Calculated properties

At the PBE0-D3(BJ)/SMD//B3LYP-D4 with 12 explicit outer waters level, the substitution of H₂O in [CeF(H₂O)₇]²⁺ by F⁻ to give [CeF₂(H₂O)₆]⁺ in water (remark: the same calculation in ωB97M-V/SMD missed its lab check; the method's mean absolute error on like measurements is 2.2 log units; a structure keeps a stray imaginary mode) shows a base-10 logarithm of the binding constant K at 25 °C of 4.3. According to PBE0-D3(BJ)/SMD//B3LYP-D4 with 12 explicit outer waters, the ligand-exchange equilibrium [Pb(H$_{2}$O)$_{6}$]²⁺ + C$_{2}$H$_{7}$NO ⇌ [Pb(C$_{2}$H$_{7}$NO)(H$_{2}$O)$_{3}$]²⁺ + 3 H$_{2}$O in water (ligand, in any protonation state: ethanolamine) (remark: the same calculation in ωB97M-V/SMD missed its lab check; the method's mean absolute error on like measurements is 2.2 log units; a structure keeps a stray imaginary mode) has a base-10 logarithm of the binding constant K at 25 °C of 3.1. At the ωB97M-V/SMD//B3LYP-D4 with 12 explicit outer waters plus a DLPNO-CCSD(T) correction found without them level, [Al(H$_{2}$O)$_{6}$]^3+ + NO$_{2}$^- <=> [Al(NO$_{2}$)(H$_{2}$O)$_{5}$]^2+ + H$_{2}$O (aqueous) (ligand, in any protonation state: nitrite) (remark: the same calculation in ωB97M-V/SMD missed its lab check; the method's mean absolute error on like measurements is 2.3 log units) shows a base-10 logarithm of the binding constant K at 25 °C of 2.5. At the PBE0-D3(BJ)/SMD//B3LYP-D4 with no outer waters level, the substitution equilibrium [Ga(H$_{2}$O)$_{6}$]³⁺ + F⁻ ⇄ [GaF(H$_{2}$O)$_{5}$]²⁺ + H$_{2}$O in aqueous medium (remark: the same calculation in ωB97M-V/SMD missed its lab check; the method's mean absolute error on like measurements is 8.8 log units) shows a base-10 logarithm of the binding constant K at 25 °C of 23.5. At the r²SCAN-D4/SMD//B3LYP-D4 with no outer waters level, the reaction [Fe(H$_{2}$O)$_{6}$]²⁺ + C$_{2}$H$_{4}$NO$_{2}$⁻ ⇌ [Fe(C$_{2}$H$_{4}$NO$_{2}$)(H$_{2}$O)$_{4}$]⁺ + 2 H$_{2}$O in aqueous solution (ligand, in any protonation state: glycinate) (remark: the same calculation in ωB97M-V/SMD missed its lab check; the method's mean absolute error on like measurements is 8.8 log units) shows a base-10 logarithm of the binding constant K at 25 °C of 12.9. According to ωB97M-V/SMD//B3LYP-D4 with no outer waters, the inner-sphere complexation of [MnCl(H$_{2}$O)$_{5}$]²⁺ with Cl⁻ in water to give [MnCl$_{2}$(H$_{2}$O)$_{4}$]⁺ and H$_{2}$O (remark: this method missed its lab check; the method's mean absolute error on like measurements is 8.1 log units) has a base-10 logarithm of the binding constant K at 25 °C of 12.4 and a standard Gibbs free energy of reaction at 25 °C of -70.8 kJ/mol. At the PBE0-D3(BJ)/SMD//B3LYP-D4 with no outer waters level, [Au(H$_{2}$O)$_{4}$]^3+ + C$_{2}$H$_{3}$O$_{2}$^- <=> [Au(C$_{2}$H$_{4}$O$_{2}$)(OH)(H$_{2}$O)$_{2}$]^2+ + H$_{2}$O (aqueous) (ligand, in any protonation state: acetate) (remark: the same calculation in ωB97M-V/SMD missed its lab check; the method's mean absolute error on like measurements is 8.8 log units) shows a base-10 logarithm of the binding constant K at 25 °C of 29.1. According to ωB97M-V/C-PCM//B3LYP-D4 with no outer waters, the displacement of one H$_{2}$O from [Ru(CH$_{3}$N$_{5}$)(OH)(H$_{2}$O)$_{4}$]²⁺(aq) by CH$_{2}$N$_{5}$⁻(aq) to form [Ru(CH$_{3}$N$_{5}$)$_{2}$(OH)$_{2}$(H$_{2}$O)$_{2}$]⁺(aq) (ligand, in any protonation state: 5-aminotetrazolate) (remark: the same calculation in ωB97M-V/SMD missed its lab check) has a base-10 logarithm of the binding constant K at 25 °C of 20.3. According to r²SCAN-D4/SMD//B3LYP-D4 with 12 explicit outer waters, the reaction [Au(H$_{2}$O)$_{2}$]⁺ + CH$_{4}$N$_{2}$S ⇌ [Au(CH$_{4}$N$_{2}$S)(H$_{2}$O)]⁺ + H$_{2}$O in aqueous solution (ligand, in any protonation state: thiourea) (remark: the same calculation in ωB97M-V/SMD missed its lab check; the method's mean absolute error on like measurements is 1.9 log units; a structure keeps a stray imaginary mode) has a base-10 logarithm of the binding constant K at 25 °C of 14.9. At the r²SCAN-D4/SMD//B3LYP-D4 with 12 explicit outer waters level, the reaction [Zn(H$_{2}$O)$_{6}$]²⁺ + HS⁻ ⇌ [Zn(HS)(H$_{2}$O)$_{4}$]⁺ + 2 H$_{2}$O in aqueous solution (ligand, in any protonation state: sulfide) (remark: the same calculation in ωB97M-V/SMD missed its lab check; the method's mean absolute error on like measurements is 1.9 log units) shows a base-10 logarithm of the binding constant K at 25 °C of 5.8. At the PBE0-D3(BJ)/SMD//B3LYP-D4 with 12 explicit outer waters level, the complex formation equilibrium [Fe(H$_{2}$O)$_{6}$]³⁺ + C$_{4}$H$_{4}$O$_{5}$²⁻ ⇄ [Fe(C$_{4}$H$_{4}$O$_{5}$)(H$_{2}$O)$_{4}$]⁺ + 2 H$_{2}$O in aqueous medium (ligand, in any protonation state: L-malate) (remark: the same calculation in ωB97M-V/SMD missed its lab check; the method's mean absolute error on like measurements is 2.2 log units) shows a base-10 logarithm of the binding constant K at 25 °C of 12.8. At the ωB97M-V/C-PCM//B3LYP-D4 with no outer waters level, [Mo(H$_{2}$O)$_{6}$]^3+ + H$_{2}$PO$_{4}$^- <=> [Mo(H$_{2}$PO$_{4}$)(H$_{2}$O)$_{5}$]^2+ + H$_{2}$O (aqueous) (ligand, in any protonation state: phosphate) (remark: the same calculation in ωB97M-V/SMD missed its lab check) shows a base-10 logarithm of the binding constant K at 25 °C of 17.7. At the DLPNO-CCSD(T)/CBS//B3LYP-D4 plus ωB97M-V/SMD solvation with no outer waters level, the aqueous equilibrium [Al(H2O)6]³⁺ + CHO2⁻ ⇌ [Al(CHO2)(H2O)5]²⁺ + H2O (ligand, in any protonation state: formate) (remark: the same calculation in ωB97M-V/SMD missed its lab check; the method's mean absolute error on like measurements is 9.5 log units) shows a base-10 logarithm of the binding constant K at 25 °C of 12.0. At the PBE0-D3(BJ)/SMD//B3LYP-D4 with 12 explicit outer waters level, SO$_{4}$²⁻ binding to [Ce(H$_{2}$O)$_{8}$]³⁺ in water to give [Ce(SO$_{4}$)(H$_{2}$O)$_{7}$]⁺ with release of H$_{2}$O (ligand, in any protonation state: sulfate) (remark: the same calculation in ωB97M-V/SMD missed its lab check; the method's mean absolute error on like measurements is 2.2 log units) shows a base-10 logarithm of the binding constant K at 25 °C of 6.3. At the LC-ωPBE-D3(BJ)/SMD//B3LYP-D4 with no outer waters level, ZrCl$_{2}$(H$_{2}$O)$_{6}$²⁺ + Cl⁻ = ZrCl$_{3}$(H$_{2}$O)$_{4}$⁺ + 2 H$_{2}$O (aqueous) (remark: the same calculation in ωB97M-V/SMD missed its lab check; the method's mean absolute error on like measurements is 8.8 log units) shows a base-10 logarithm of the binding constant K at 25 °C of 11.1. According to r²SCAN-D4/SMD//B3LYP-D4 with no outer waters, the aqueous equilibrium [Bi(H2O)8]³⁺ + C6H5N3 ⇌ [Bi(C6H5N3)(H2O)8]³⁺ (ligand, in any protonation state: benzotriazole) (remark: the same calculation in ωB97M-V/SMD missed its lab check; the method's mean absolute error on like measurements is 8.8 log units) has a base-10 logarithm of the binding constant K at 25 °C of -2.2. According to PBE0-D3(BJ)/SMD//B3LYP-D4 with no outer waters, Cu(NH$_{2}$OH)(H$_{2}$O)$_{3}$+ + NH$_{2}$OH = Cu(NH$_{2}$OH)$_{2}$(H$_{2}$O)+ + 2 H$_{2}$O (in water) (ligand, in any protonation state: hydroxylamine) (remark: the same calculation in ωB97M-V/SMD missed its lab check; the method's mean absolute error on like measurements is 8.8 log units) has a base-10 logarithm of the binding constant K at 25 °C of 5.9. At the PBE0-D3(BJ)/SMD//B3LYP-D4 with 12 explicit outer waters level, the inner-sphere complexation of [ZrF$_{2}$(H$_{2}$O)$_{6}$]²⁺ with F⁻ in water to give [ZrF$_{3}$(H$_{2}$O)$_{5}$]⁺ and H$_{2}$O (remark: the same calculation in ωB97M-V/SMD missed its lab check; the method's mean absolute error on like measurements is 2.2 log units) shows a base-10 logarithm of the binding constant K at 25 °C of 2.1. According to PBE0-D3(BJ)/SMD//B3LYP-D4 with no outer waters, the aqueous equilibrium [Mn(H2O)6]²⁺ + C2H4O7P2⁴⁻ ⇌ [Mn(C2H4O7P2)(H2O)4]²⁻ + 2 H2O (ligand, in any protonation state: 1-hydroxyethane-1,1-diphosphonate) (remark: the same calculation in ωB97M-V/SMD missed its lab check; the method's mean absolute error on like measurements is 8.8 log units) has a base-10 logarithm of the binding constant K at 25 °C of 29.2. According to ωB97M-V/SMD//B3LYP-D4 with 12 explicit outer waters, [Au(H$_{2}$O)$_{4}$]^3+ + C$_{5}$H$_{7}$O$_{2}$^- <=> [Au(C$_{5}$H$_{7}$O$_{2}$)(H$_{2}$O)$_{3}$]^2+ + H$_{2}$O (aqueous) (ligand, in any protonation state: acetylacetonate) (remark: this method missed its lab check; the method's mean absolute error on like measurements is 1.8 log units) has a base-10 logarithm of the binding constant K at 25 °C of 24.1 and a standard Gibbs free energy of reaction at 25 °C of -137.7 kJ/mol. At the r²SCAN-D4/SMD//B3LYP-D4 with 12 explicit outer waters level, the aqueous equilibrium [Zr(H2O)8]⁴⁺ + F⁻ ⇌ [ZrF(H2O)7]³⁺ + H2O (remark: the same calculation in ωB97M-V/SMD missed its lab check; the method's mean absolute error on like measurements is 1.9 log units) shows a base-10 logarithm of the binding constant K at 25 °C of 10.2. According to ωB97M-V/SMD//B3LYP-D4 with 12 explicit outer waters, Cu(H$_{2}$O)$_{4}$+ + NO$_{2}$- = Cu(NO$_{2}$)(H$_{2}$O)$_{3}$ + H$_{2}$O (aqueous) (ligand, in any protonation state: nitrite) (remark: this method missed its lab check; the method's mean absolute error on like measurements is 1.8 log units) has a base-10 logarithm of the binding constant K at 25 °C of 2.6 and a standard Gibbs free energy of reaction at 25 °C of -15.1 kJ/mol. According to ωB97M-V/SMD//B3LYP-D4 with 12 explicit outer waters, the reaction [Cu(H$_{2}$O)$_{4}$]⁺ + C$_{3}$H$_{5}$NO$_{2}$S²⁻ ⇌ [Cu(C$_{3}$H$_{5}$NO$_{2}$S)(H$_{2}$O)]⁻ + 3 H$_{2}$O in aqueous solution (ligand, in any protonation state: L-cysteinate) (remark: this method missed its lab check; the method's mean absolute error on like measurements is 1.8 log units) has a base-10 logarithm of the binding constant K at 25 °C of 12.7 and a standard Gibbs free energy of reaction at 25 °C of -72.7 kJ/mol. At the ωB97M-V/C-PCM//B3LYP-D4 with no outer waters level, the aqueous equilibrium [Zn(NH2OH)(H2O)5]²⁺ + NH2OH ⇌ [Zn(NH2OH)2(H2O)4]²⁺ + H2O (ligand, in any protonation state: hydroxylamine) (remark: the same calculation in ωB97M-V/SMD missed its lab check; a structure keeps a stray imaginary mode) shows a base-10 logarithm of the binding constant K at 25 °C of 1.3. At the ωB97M-V/C-PCM//B3LYP-D4 with no outer waters level, CO$_{3}$²⁻ binding to [Al(H$_{2}$O)$_{6}$]³⁺ in water to give [Al(HCO$_{3}$)(OH)(H$_{2}$O)$_{4}$]⁺ with release of H$_{2}$O (ligand, in any protonation state: carbonate) (remark: the same calculation in ωB97M-V/SMD missed its lab check) shows a base-10 logarithm of the binding constant K at 25 °C of 49.1. At the ωB97M-V/C-PCM//B3LYP-D4 with no outer waters level, the substitution equilibrium [ZrCl(H$_{2}$O)$_{7}$]³⁺ + Cl⁻ ⇄ [ZrCl$_{2}$(H$_{2}$O)$_{6}$]²⁺ + H$_{2}$O in aqueous medium (remark: the same calculation in ωB97M-V/SMD missed its lab check) shows a base-10 logarithm of the binding constant K at 25 °C of 11.8. According to LC-ωPBE-D3(BJ)/SMD//B3LYP-D4 with no outer waters, the complex formation step C$_{2}$H$_{6}$O$_{2}$ + [In(H$_{2}$O)$_{6}$]³⁺ ⇌ [In(C$_{2}$H$_{6}$O$_{2}$)(H$_{2}$O)$_{5}$]³⁺ + H$_{2}$O in aqueous medium (ligand, in any protonation state: ethylene glycol) (remark: the same calculation in ωB97M-V/SMD missed its lab check; the method's mean absolute error on like measurements is 8.8 log units) has a base-10 logarithm of the binding constant K at 25 °C of -0.6. According to ωB97M-V/SMD//B3LYP-D4 with 12 explicit outer waters, the ligand-exchange equilibrium [Cu(NH$_{3}$)$_{2}$(H$_{2}$O)$_{4}$]²⁺ + NH$_{3}$ ⇌ [Cu(NH$_{3}$)$_{3}$(H$_{2}$O)$_{2}$]²⁺ + 2 H$_{2}$O in water (remark: this method missed its lab check; the method's mean absolute error on like measurements is 1.8 log units) has a base-10 logarithm of the binding constant K at 25 °C of 4.6 and a standard Gibbs free energy of reaction at 25 °C of -26.4 kJ/mol. According to r²SCAN-D4/SMD//B3LYP-D4 with 12 explicit outer waters, Au(H$_{2}$O)$_{2}$+ + C$_{6}$H$_{4}$N$_{3}$- = Au(C$_{6}$H$_{4}$N$_{3}$)(H$_{2}$O) + H$_{2}$O (aqueous) (ligand, in any protonation state: benzotriazole) (remark: the same calculation in ωB97M-V/SMD missed its lab check; the method's mean absolute error on like measurements is 1.9 log units) has a base-10 logarithm of the binding constant K at 25 °C of 13.7. At the PBE0-D3(BJ)/SMD//B3LYP-D4 with 12 explicit outer waters level, the aqueous complexation reaction [Mg(H$_{2}$O)$_{6}$]2+ + NH$_{3}$ = [Mg(NH$_{3}$)(H$_{2}$O)$_{5}$]2+ + H$_{2}$O (remark: the same calculation in ωB97M-V/SMD missed its lab check; the method's mean absolute error on like measurements is 2.2 log units) shows a base-10 logarithm of the binding constant K at 25 °C of 2.1. At the r²SCAN-D4/SMD//B3LYP-D4 with no outer waters level, the complex formation step C$_{6}$H$_{5}$N$_{3}$ + [Co(H$_{2}$O)$_{6}$]³⁺ ⇌ [Co(C$_{6}$H$_{5}$N$_{3}$)(H$_{2}$O)$_{5}$]³⁺ + H$_{2}$O in aqueous medium (ligand, in any protonation state: benzotriazole) (remark: the same calculation in ωB97M-V/SMD missed its lab check; the method's mean absolute error on like measurements is 8.8 log units) shows a base-10 logarithm of the binding constant K at 25 °C of 6.3. At the ωB97M-V/C-PCM//B3LYP-D4 with no outer waters level, the aqueous equilibrium [Pb(H2O)6]²⁺ + CH2N5⁻ ⇌ [Pb(CH2N5)(H2O)4]⁺ + 2 H2O (ligand, in any protonation state: 5-aminotetrazolate) (remark: the same calculation in ωB97M-V/SMD missed its lab check) shows a base-10 logarithm of the binding constant K at 25 °C of 8.0.